DFT results

We ran RPBE//rev-vdW-DF2 on CH2NC adsorbed on Si-terminated NiSi2(111) (remark: the same calculation in rev-vdW-DF2 missed its lab check) and found that its formation energy (against CH4(g), NH3(g) and H2(g)) is 4.46 eV.

We ran DFT (r2SCAN) on As substituting for O in baddeleyite-type HfO2 (charge +1, on the O site with 3 Hf at 2.04 to 2.14 Å, atom: Hf with 6 O at 2.08 to 2.23 Å and 1 As at 2.50 Å, 2.4 Å from the defect) and found that its Bader charge of Hf (ground state) is 2.48 e and its change in the Bader charge of Hf (from the perfect crystal) is -0.17 e.

When a surface N atom (bonded to H and Si, and to Hf of the adsorbate; accepting an H bond from N; 0.1 Å above the adsorbate-free surface's top heavy atom) beside the adsorbed product of the step N-Hf(NH2)(NMe2)2* + NH3 → N-Hf(NH2)2(NMe2)* + HNMe2 (earlier: Hf(NMe2)4 binds at N-H and loses NMe2 as HNMe2, then NH3 replaces the grafted group's NMe2 with NH2, releasing HNMe2) on (0001) surface of β-Si3N4 with NH2 and NH coverages of 6.0 and 6.0 nm⁻² (adsorbate coverage of 0.67 per nm²) is calculated with HSE06 ΔSCF on r2SCAN+rVV10 geometries (remark: its lab check passed, but had no case like this; the product may have lower forms), the core-level N 1s binding energy (from the vacuum level of the adsorbate-free surface, calibrated to one measured line) is 400.21 eV and the core-level N 1s binding-energy shift (relative to the substrate's own line) is -0.22 eV.

When In on Sn's site in free-standing monolayer SnSe (puckered) is calculated with rev-vdW-DF2 (remark: such values missed their lab check), the transition level above valence band (+1/-1) is 0.29 eV, the transition level below conduction band (+1/-1) is 0.72 eV and the transition level relative to the vacuum level (+1/-1) is -4.24 eV.

We ran ωB97M-V//r2SCAN+rVV10 on the reaction CH3O3S* + H2O → MeSO3H + OH* at a full inhibitor layer of methanesulfonic acid (bound by MeSO3H + OH* → CH3SO3* + H2O; 3.4 per nm²) on amorphous SiO2 with 4.1 OH per nm² (1.45 nm² cell) (remark: r2SCAN+rVV10 missed its lab check on layers' densities and losses; one patch of a glass that a learned potential made; the slab has a lower form) and found that its activation barrier (from the adsorbed state) is 0.95 eV, its transition-state energy (relative to the separated reactants) is 0.37 eV, its reaction energy (from the separated reactants to the adsorbed products) is -0.32 eV, its reaction energy (from the separated reactants to the separated products) is 0.56 eV, its reaction energy (from the separated reactants to the separated products, with the surface annealed) is 0.31 eV and its desorption energy of the gaseous product is 0.87 eV.

We ran harmonic transition-state theory on r2SCAN+rVV10//rev-vdW-DF2 on Ru(OH)* → RuO* + H* on the Al-terminated RuAl(100) surface (remark: the same calculation in rev-vdW-DF2 missed its lab check on barriers) and found that its log10 of the forward rate constant in s⁻¹ (200 °C) is 2.7, its log10 of the forward rate constant in s⁻¹ (300 °C) is 4.2, its log10 of the forward rate constant in s⁻¹ (400 °C) is 5.3 and its log10 of the backward rate constant in s⁻¹ (300 °C, per site at unit coverages) is 5.6.

When AlH2(N(CH3)3)* decomposition to AlH2* and N(CH3)3* over Co(0001) is calculated with harmonic transition-state theory on optB88-vdW//rev-vdW-DF2 (remark: the same calculation in rev-vdW-DF2 missed its lab check on barriers; only an estimate, as no saddle converged; a reactant or product has no intact minimum; further bonds break past the saddle), the log10 of the forward rate constant in s⁻¹ (200 °C) is -1.6, the log10 of the forward rate constant in s⁻¹ (300 °C) is 1.0 and the log10 of the forward rate constant in s⁻¹ (400 °C) is 2.8.

When the redox pair [Co(C3H2O4)(H2O)4]⁺/[Co(C3H2O4)(H2O)4]⁰ (aqueous, n = 1) (ligand, in any protonation state: malonate) is calculated with r2SCAN-D4/SMD//B3LYP-D4 with 12 explicit outer waters (remark: the method's mean absolute error on like measurements is 0.30 V; a structure keeps a stray imaginary mode), the standard reduction potential vs SHE is 0.55 V.

When interstitial O in InGaZnO4 [P2/m] (Ga and Zn ordered in rows, charge 0, C1 but nearly Cs symmetry) is calculated with RPBE at r2SCAN's lattice, the bond length O-O (at the defect) is 1.458 Å.

When SiH3/C54-TiSi2(111) (Si-terminated, Si precoverage 17.6 nm⁻²) (supercell area of 1.36 nm²) is calculated with r2SCAN+rVV10//rev-vdW-DF2 (remark: the same calculation in rev-vdW-DF2 missed its lab check on clean surfaces; the surface itself rearranges; the layer rearranges into a lower form than its reference; the layer has a lower arrangement that the search missed; the search may have missed a lower arrangement of the layer), the formation energy (against SiH4(g) and H2(g)) is -1.04 eV and the change in adsorption energy from the clean surface (positive if weaker) is -0.61 eV.

We ran DD-PBE0 on HSE06 geometries on Ni on Si's site in diamond cubic Si [Fd-3m] (charge +1, spin 1/2, about C3v symmetry, nucleus: Si with 4 Si at 2.35 to 2.37 Å, 3.92 Å from the atom with the most spin, mean of 3 alike) (remark: sensitive to the k-mesh; the isotropic part lacks core polarization) and found that its isotropic ²⁹Si hyperfine coupling a is -16.2 MHz and its axial ²⁹Si hyperfine coupling b (A∥ = a + 2b) is -4.82 MHz.

We ran LC-ωPBE-D3(BJ)/SMD//B3LYP-D4 on the aqueous oxidation of the Ge-Ge bond of GeH(OH)2-GeH3 (a cluster model of germanium) by H2O2 (3 further explicit waters, etchant at 1 mol/L, multistep oxidation) (remark: this method missed its lab check) and found that its Gibbs energy of the reactant complex relative to the separated reactants (25 °C) is 21.9 kJ/mol, its Gibbs energy of the intermediate relative to the separated reactants (adduct, 25 °C) is 92.8 kJ/mol, its Gibbs energy of the second transition state relative to the separated reactants (Ge-O forms, Ge-Ge breaks and O-O breaks, 25 °C) is 162.3 kJ/mol and its Gibbs energy of the product complex relative to the separated reactants (25 °C) is -356.6 kJ/mol.